Computed values

Within HISS, interstitially incorporated O close to where the SiO2 film meets the 4H-SiC(1-100) substrate (interface 2, site 0.0 Å inside 4H-SiC, bonding (1C, 1Si) at +1 and 2Si at -2) (remark: one site in one model; a metastable level in HSE06; its rebonding leaves an atom further out short of a bond; its depth differs with its charge; the same calculation in HSE06 missed its lab check) is found to have a 0/-1 CTL referenced to the 4H-SiC VBM of 3.50 eV.